Computed values

At the PBEsol ΔSCF on HSE06 geometries level, a Hf atom (bonded to 6 O at 1.97 to 2.34 Å and 1 H at 2.03 Å; bonded to the added H; 1.2 Å into the amorphous HfO2 from the SiO2/HfO2 interface nearest the channel's lower face) at interstitial H (charge -1; 0.6 Å into the amorphous SiO2 from the SiO2/HfO2 interface nearest the channel's lower face) in a stack of HfO2/SiO2 on Si(110) (remark: atoms' shifts narrowly missed their lab check; one small model of the interface; a final state kept from drawing electrons into an empty level; the frozen core made Hf's shifts 21% too large in test molecules) shows a Hf 4f binding energy shift relative to the average inside the defect-free amorphous HfO2 of -0.52 eV, an initial-state Hf 4f CLS vs. the mean line of the defect-free a-HfO2 interior of -0.48 eV and a total minus initial-state Hf 4f BE shift, both measured from the mean line inside the amorphous HfO2 with the defect absent of -0.04 eV. According to HSE06 ΔSCF, a Hf atom (bonded to 2 H at 1.88 to 1.92 Å and 5 O at 2.01 to 2.33 Å; bonded to the added H; 1.4 Å into the amorphous HfO2 from the interface) at an O vacancy with added 2 H (charge -2; 1.1 Å into the amorphous HfO2 from the interface) in a stack of a-HfO2-coated a-SiO2 (remark: atoms' shifts narrowly missed their lab check; one small model of the interface; the frozen core made Hf's shifts 21% too large in test molecules) has a Hf 4f binding energy shift relative to the average inside the defect-free amorphous HfO2 of -1.74 eV.